Calculated properties

crystal  symmetry  case  method  remark  result
2×1-reconstructed Si(001), otherwise H-terminated  -  reaction H* + Cl* → HCl(g) (recombinative desorption) at neighbouring atoms of two dimers in one row (Si-H and Ge-Cl), A = 2.36 nm² per surface cell  r2SCAN+rVV10  not checked against measurements  reaction energy ΔEr to the isolated products 2.68 eV; reaction energy, final state = products on the surface before desorption 2.66 eV; energy required to desorb the gaseous product 0.02 eV
La + Pt system (two neutral atoms in free space)  -  lowest-energy electronic solution found, head-on encounter, energy as ECM  scalar-relativistic PBE0  not checked against measurements  apsis of the collision at 300 eV 1.019 Å; apsis of the collision at 1000 eV 0.773 Å; apsis of the collision at 3000 eV 0.572 Å
an isolated pair of neutral Li and Si atoms  -  lowest electronic state found, the interaction energy over the bare nuclei's repulsion  scalar-relativistic r2SCAN  not checked against measurements  ratio of the interatomic potential to the unscreened nuclear Coulomb repulsion at 0.25 Å 0.288; ratio of the interatomic potential to the unscreened nuclear Coulomb repulsion at 0.3 Å 0.248; ratio of the interatomic potential to the unscreened nuclear Coulomb repulsion at 0.35 Å 0.214; ratio of the interatomic potential to the unscreened nuclear Coulomb repulsion at 0.4 Å 0.183; ratio of the interatomic potential to the unscreened nuclear Coulomb repulsion at 0.45 Å 0.154; ratio of the interatomic potential to the unscreened nuclear Coulomb repulsion at 0.5 Å 0.129
RhSi  Pnma  diffusion of interstitial H  PBEsol on rescaled r2SCAN geometries  not checked against measurements  [010] migration barrier ΔE_mig without zero-point vibrational energy (ZPVE) 0.51 eV; diffusion barrier along [010] with r2SCAN zero-point correction 0.55 eV
bare TiN (100) substrate  -  C atom (bonded to H, N and 2 C; one of 2 alike) of intact adsorbed SiH3(NiPr2), at a coverage of 0.86/nm²  RPBE ΔSCF on r2SCAN+rVV10 geometries  not checked against measurements; the hole is probably overscreened in this small cell  core-level C 1s binding-energy shift (relative to C bonded to H, N and 2 C in gaseous SiH3(NiPr2), after adding the adsorbate-free surface's work function) -1.99 eV
gas-phase reaction Zn(tBu)Cl → ZnHCl + Me2C=CH2  -  -  CCSD(T)//PBE0-D3(BJ)  not checked against measurements  ΔrH(298 K) 87.7 kJ/mol
a-InGaZnO (In:Ga:Zn = 2:1:1)  -  O atom (bonded to 2 In, 1 Ga and 1 Zn; 2.91 Å from the defect) at interstitial H (charge -1; as H on metal; nearest metals In at 1.8 Å, Zn at 2.0 Å, In at 2.8 Å, In at 2.9 Å and Ga at 2.9 Å)  HSE06 on r2SCAN geometries  such values missed their lab check; a learned potential made the glass; usually not the lowest form at this charge  ¹⁷O quadrupolar coupling constant C_Q 2.80 MHz
substitutional N at the O site in amorphous InGaZnO4 quenched at 3 K/ps  -  at an O site with original In–O bond lengths of 2.06, 2.09 and 2.10 Å  HISS  a learned potential made the glass; not checked against measurements, and a related check on crystals missed; one site in one model  (−/+) level's depth below the conduction band minimum 1.19 eV; (−/+) level relative to the valence band maximum 2.37 eV
gas-phase DEA reaction CF3CF2CH3 + e⁻ → CH3CFCF3 + F⁻  -  parent molecule: 1,1,1,2,2-pentafluoropropane  B2GP-PLYP-D3(BJ)//ωB97X-D3(BJ)  not checked against measurements  thermodynamic threshold (T = 0 K) 1.62 eV
freestanding polar orthorhombic (Pmn2_1) HfO2 (110) slab with 5 cation layers  -  planes indexed in a 3.4 × 5.1 × 3.8 Å lattice, strained by +1.5% along both in-plane axes, bare surfaces  r2SCAN+rVV10  not checked against measurements  mean metal–ligand bond distance ⟨d⟩ in metal layer 1 numbered from the surface and averaged over the two faces 2.094 Å; mean metal–ligand bond distance ⟨d⟩ in metal layer 2 numbered from the surface and averaged over the two faces 2.136 Å; mean metal–ligand bond distance ⟨d⟩ in metal layer 3 numbered from the surface and averaged over the two faces 2.138 Å
gaseous VO(OMe)2  -  name: dimethoxooxovanadium  ωB97X-D3(BJ)  -  energy of zero-point vibrations 2.375 eV
amorphous Al2O3 surface with an OH density of 7.2 nm⁻²  -  reaction CH3S* + H2 → MeSH + H* at a full inhibitor layer of methanethiol (bound by MeSH + OH* → CH3S* + H2O; 4.5 per nm²), A = 1.11 nm² per cell  r2SCAN+rVV10  this method missed its lab check on layers' densities and losses; one patch of a glass that a learned potential made; the slab has a lower form  activation energy from the adsorbed state 1.56 eV; transition-state level, with the zero of energy at the separated reactants 1.47 eV; energy change of reaction from isolated reactants to adsorbed products 0.63 eV; ΔE_rxn (separated reactants → separated products) 1.27 eV; energy of desorption of the volatile product 0.64 eV
held-flat layered hexagonal GaN with O on the anion sublattice (12.5% of sites) and compensating vacancies on the cation sublattice (4.17% of sites)  -  Ga46N42O6 cell at its equilibrium lattice parameters  LDA  not checked against measurements  ΔE relative to wurtzite 424.3 meV per formula unit
clean β-Si3N4(0001) surface  -  Cl atom (bonded to Si of the surface) of reacted AlMe2Cl (split into Al (on N), 2 × CH3 (on Si) and Cl (on Si)), at a coverage of 0.67/nm²  r2SCAN ΔSCF on r2SCAN+rVV10 geometries  its lab check passed, but had no case like this; the surface is metastable, as it has a lower form; other products may be lower  chlorine 2p3/2 ionisation energy referred to the adsorbate-free surface's vacuum level after calibration against a single measured line 205.07 eV
Ge-substituted perovskite SrTiO3 (1 Ge on Ti sites per 8 formula units)  -  fully relaxed, space group R-3, pseudocubic a ≤ b ≤ c, single-domain response at constant strain, 0 K  LDA  the same calculation in r2SCAN+rVV10 missed its lab check; functionals disagree on whether it's polar; its symmetry isn't settled; omits the quantum motion that keeps real SrTiO3 non-polar  c-axis relative permittivity between −1 and +1 MV/cm 153; induced polarization along c at 1 MV/cm 13.44 μC/cm2; Wst (1 MV/cm, E ∥ c) 5.48 J/cm³
wet-etch step in which HF in water breaks the Si-Sn bond of the SiGeSn cluster model SiF3-SnH3  -  with 3 extra explicit water molecules and 1 M etchant, via an associative route  LC-ωPBE-D3(BJ)/SMD//B3LYP-D4  this method missed its lab check  Gibbs energy of activation at 25 °C taken as the largest increase from the reactants or any preceding minimum 81.8 kJ/mol; base-10 logarithm of the per-bond Eyring rate in s⁻¹ at 25 °C and an etchant concentration of 1 mol L⁻¹ -1.5